Calculated properties

| formula | case | theory | remark | result |
|---|---|---|---|---|
| SiO$_2$ layer on Si$_{0.75}$Ge$_{0.25}$(001) strained to match silicon in-plane | Si dangling bond (backed by two Si and one Ge, a centre of the Pb family) near the interface, 0.9 Å into the Si0.75Ge0.25 from interface 1, total charge 0, reaction: Si-Cl + H2O → Si-OH + HCl | r2SCAN | one path at one site in one model; not checked against measurements | E(initial) w.r.t. isolated passivated site (q = 0) + gas-phase H$_2$O 0.08 eV; energy of the transition state with respect to a lone neutral passivated site and a free H$_2$O molecule 0.76 eV; E$_{FS}$ relative to isolated neutral passivated site + H$_2$O(g) 0.56 eV |
| threefold-coordinated Si atom (O_3≡Si•) near the interface of SiO$_2$ on polar 4H-SiC faces | 4.6 Å into the amorphous SiO2 from interface 1, the Si face, (0001), of 4H-SiC against SiO2, total charge 0, reaction: Si-Cl + H2O → Si-OH + HCl | r2SCAN+rVV10 | one path at one site in one model; an end point may not be fully relaxed; not checked against measurements | E(initial) w.r.t. isolated passivated site (q = 0) + gas-phase H$_2$O -0.46 eV |
| a Si dangling bond (backed by one Ge, one O and one Si) near the interface of HfO2/SiO2 on Si0.75Ge0.25(001) strained to Si | 0.6 Å into the Si0.75Ge0.25 from interface 1, the upper (001) face of Si0.75Ge0.25 against SiO2, total charge 0, reaction: among the atoms of Si-Cl + H2O, a step that breaks Si-Cl and O-H and forms Si-O, Hf-Cl and O-H | r2SCAN | one path at one site in one model; not checked against measurements | E(initial) w.r.t. isolated passivated site (q = 0) + gas-phase H$_2$O 0.10 eV; E$_{FS}$ relative to isolated neutral passivated site + H$_2$O(g) -1.93 eV |
| a Si dangling bond (backed by two N and one O) near the interface of Si4O5N2 on Si(001) | 1.9 Å into the amorphous Si4O5N2 from interface 1, total charge 0, reaction: Si-H + H2O → Si-OH + H2 | HISS | one path at one site in one model; not checked against measurements | E(initial) w.r.t. isolated passivated site (q = 0) + gas-phase H$_2$O -0.25 eV; energy of the transition state with respect to a lone neutral passivated site and a free H$_2$O molecule 1.79 eV; E$_{FS}$ relative to isolated neutral passivated site + H$_2$O(g) -0.83 eV |
| a Ge dangling bond (backed by three Ge) near the interface of GeO2 on Ge(001) | 0.9 Å into the Ge from interface 1, total charge 0, reaction: Ge-H + H2O → Ge-OH + H2 | HISS | one path at one site in one model; not checked against measurements | E(initial) w.r.t. isolated passivated site (q = 0) + gas-phase H$_2$O 0.02 eV; energy of the transition state with respect to a lone neutral passivated site and a free H$_2$O molecule 1.94 eV |
| Si_3≡Si• defect near the interface of the HfO$_2$/SiO$_2$/Si(001) stack | 0.6 Å into the Si from interface 4, the lower (001) face of Si against SiO2, total charge 0, reaction: Si-F + H2O → Si-OH + HF | HSE06 | one path at one site in one model; not checked against measurements | E(initial) w.r.t. isolated passivated site (q = 0) + gas-phase H$_2$O 0.44 eV; energy of the transition state with respect to a lone neutral passivated site and a free H$_2$O molecule 1.77 eV; E$_{FS}$ relative to isolated neutral passivated site + H$_2$O(g) 0.77 eV |
| Si3≡Si• dangling bond near the Al$_2$O$_3$/Si(001) interface | 0.9 Å into the Si from interface 1, the upper (001) face of Si against Al2O3, total charge 0, reaction: Si-H + H2O → Si-OH + H2 | r2SCAN+rVV10 | one path at one site in one model; not checked against measurements | E(initial) w.r.t. isolated passivated site (q = 0) + gas-phase H$_2$O -0.14 eV; E$_{FS}$ relative to isolated neutral passivated site + H$_2$O(g) -0.43 eV |